Computed values

formula, symmetry, case, functional, remark, result
β-Si3N4(0001) with 6.0 NH2/nm² and 6.0 NH/nm², -, "band of the antisymmetric N-H stretch of weakly hydrogen-bonded NH2 bonded to Hf and Si (one mode per cell) at the reacting site after the step N-HfCl3* + NH3 → N-HfCl2(NH2)* + HCl (earlier: HfCl4 binds at N-H and loses Cl as HCl), lateral cell size 1.5 nm²", r2SCAN+rVV10, such values missed their lab check in r2SCAN+rVV10; the product may have lower forms, harmonic wavenumber 3583 cm⁻¹; harmonic wavenumber ν̃ of the deuterated analogue (D instead of H) 2642 cm⁻¹
otherwise H-covered Si(001)-2×1, -, "band of the Ge-H stretch of GeH bonded to Ge and two Si (one mode per cell) at the reacting site after the step SbH3(g) → SbH2* + H* (at the two atoms of one dimer (bare Ge and bare Ge)), 2.4 nm² cell", rev-vdW-DF2, the product may have lower forms, harmonic wavenumber 1971 cm⁻¹
α-quartz SiO2, P3221, "C on Si's site next to interstitial O, charge +1, C1 symmetry, local vibrational mode: the 2nd highest of 2", r2SCAN, "its lab check passed, but had no case like this", harmonic wavenumber 1488 cm⁻¹; harmonic vibrational wavenumber after ¹²C → ¹³C isotopic substitution of the defect's C 1449 cm⁻¹
monoclinic HfO2, P21/c, "In on Hf's site next to N on O's site, charge +4, at a 3-fold site of O, C1 symmetry, local vibrational mode: the 3rd highest of 3", RPBE at r2SCAN's lattice, "its lab check passed, but had no case like this; the structure may be metastable in r2SCAN", harmonic wavenumber 862 cm⁻¹
GaN, -, "N vacancy complexed with the H interstitial (V_N–H_i), charge +2, C3v symmetry, local vibrational mode: the highest of 2, 2-fold degenerate", r2SCAN, the H fills the vacancy; may lie within the host's longitudinal optical band, harmonic wavenumber 776 cm⁻¹; harmonic wavenumber for a supercell of 72 lattice sites with single-k-point sampling 781 cm⁻¹
"Ge(100)-(2×1), with one H on each dimer atom", -, "gain peak (mostly the symmetric C-H stretch of CH3 bonded to C) in the infrared difference spectrum (after less before, reacting groups only, field normal to the surface, 20 cm-1 line width) of the step Ge-H* + Hf(NEtMe)4 → Ge-Hf(NEtMe)3* + HNEtMe, 1.3 nm² cell", r2SCAN+rVV10, the product may have lower forms, harmonic wavenumber 3017 cm⁻¹